DFT results

Ge2ScBiSb2Te8 (space group R3m, No. 160) was studied in rev-vdW-DF2 (remark: doubtful: the cell and its end members may not have kept one structure), where its formation energy referenced to the R3m phases of GeBiSbTe4 and GeScSbTe4 equals 5.747 meV per atom.